| Crystal | Space group | System | Method | Result |
|---|---|---|---|---|
| hexagonal Zr6MnTe2 | P-62m | under biaxial strain of +1.5% in the (10-10) plane | PET-OMat-S (machine-learned potential) | E_strain 4.328 meV atom⁻¹; mean in-plane stress (negative in compression) 2.108 GPa |
| AgAu2 | Immm | -4.5% biaxial strain in the (001) plane | PET-OMat-S (machine-learned potential) | E_strain 26.09 meV atom⁻¹; mean in-plane stress (negative in compression) -4.864 GPa |
| monoclinic GeSi3O8 | C2 | under biaxial strain of -0.8% in the (001) plane | MACE-MPA-0 (machine-learned potential) | E_strain 0.346 meV atom⁻¹; mean in-plane stress (negative in compression) -0.438 GPa |
| BiSbSe2Te | - | 2D form, uniaxial strain of +4% parallel to the shortest primitive vector | PET-MAD-S 1.6+D3(BJ) (machine-learned potential) | E_strain 7.678 meV atom⁻¹; uniaxial stress (tension positive) 1.940 N/m |
| trigonal AlBN2 | P3m1 | under biaxial strain of -1% in the (0001) plane | PET-MAD-S 1.6 (machine-learned potential) | E_strain 3.102 meV atom⁻¹; mean in-plane stress (negative in compression) -6.180 GPa |
| rhombohedral Sc3AlN4 | R-3m | +2% [11-20] uniaxial strain | PET-OMAD-S (machine-learned potential) | E_strain 4.715 meV atom⁻¹; uniaxial stress σ (positive in tension) 7.075 GPa |
| rhombohedral Bi2SSeTe | R3m | under biaxial strain of +0.5% in the (0001) plane | SevenNet-l3i5+D3(BJ) (machine-learned potential) | E_strain 0.269 meV atom⁻¹; mean in-plane stress (negative in compression) 0.298 GPa |
| rhombohedral GaAlO3 | R-3 | -1% [11-20] uniaxial strain | MACE-MPA-0 (machine-learned potential) | E_strain 0.927 meV atom⁻¹; uniaxial stress σ (positive in tension) -3.174 GPa |
| orthorhombic WMoO6 | Amm2 | under biaxial strain of -1% in the (001) plane | DFT-PBEsol | E_strain 2.481 meV atom⁻¹; mean in-plane stress (negative in compression) -2.865 GPa |
| tetragonal tin disulfide (SnS2) | I-42d | under biaxial strain of +1.2% in the (001) plane | DFT-PBE | E_strain 0.234 meV atom⁻¹; mean in-plane stress (negative in compression) 0.102 GPa |
| orthorhombic MnCoNi2 | Pmmm | under biaxial strain of +0.5% in the (010) plane | MEAM (force field) | E_strain 0.356 meV atom⁻¹; mean in-plane stress (negative in compression) 1.003 GPa |
| α-quartz silica | P3_221 | under biaxial strain of +3% in the (0001) plane | PBEsol+D3(BJ)-ATM | E_strain 5.594 meV atom⁻¹; mean in-plane stress (negative in compression) 2.275 GPa |
| Ga5AlN6 | Cm | -2.4% uniaxial strain along [010] | SevenNet-l3i5 (machine-learned potential) | E_strain 5.625 meV atom⁻¹; uniaxial stress σ (positive in tension) -6.572 GPa |
| monoclinic Ga3AlSbPAs2 | Pm | under biaxial strain of -1.5% in the (001) plane | PET-MAD-S 1.6+D3(BJ) (machine-learned potential) | E_strain 4.796 meV atom⁻¹; mean in-plane stress (negative in compression) -2.239 GPa |
| K2CO3 | P63/mmc | -3% uniaxial strain along [0001] | SevenNet-0+D3(BJ) (machine-learned potential) | E_strain 0.854 meV atom⁻¹; uniaxial stress σ (positive in tension) -0.561 GPa |
| monoclinic WGeSi | Cm | +2% [010] uniaxial strain | SevenNet-0 (machine-learned potential) | E_strain 3.187 meV atom⁻¹; uniaxial stress σ (positive in tension) 3.525 GPa |
| rhombohedral Zr2WSiO8 | R3m | +0.75% [0001] uniaxial strain | DFT-r2SCAN | E_strain 0.285 meV atom⁻¹; uniaxial stress σ (positive in tension) 0.518 GPa |
| rock-salt TiN | Fm-3m | +3.6% biaxial strain in the (001) plane | MEAM (force field) | E_strain 47.12 meV atom⁻¹; mean in-plane stress (negative in compression) 20.05 GPa |
| tetragonal BaTiO3 | P4mm | -2% biaxial strain in the (001) plane | DFT-PBEsol | E_strain 9.981 meV atom⁻¹; mean in-plane stress (negative in compression) -6.161 GPa |
| trigonal K2Sb2Al2O7 | P-3m1 | shear strain of +3.6% between the [1-100] and [0001] directions | DFT-PBEsol | E_strain 0.614 meV atom⁻¹; shearing stress (τ) 0.324 GPa |
| CdHgZn2Te4 | R3m | +1.5% biaxial strain in the (0001) plane | Stillinger-Weber (force field) | E_strain 3.881 meV atom⁻¹; mean in-plane stress (negative in compression) 1.326 GPa |
| monoclinic InGa2AlSb4 | Cm | +1% [100] uniaxial strain | DFT-PBE | E_strain 0.726 meV atom⁻¹; uniaxial stress σ (positive in tension) 0.757 GPa |
| rhombohedral Cd2HfTiO6 | R3 | under biaxial strain of -1% in the (0001) plane | PET-OMat-S (machine-learned potential) | E_strain 2.522 meV atom⁻¹; mean in-plane stress (negative in compression) -3.284 GPa |
| Ti2S3Se | - | 2D form, uniaxial strain of +1% parallel to the shortest primitive vector | DFT-PBE | E_strain 0.727 meV atom⁻¹; uniaxial stress (tension positive) 0.717 N/m |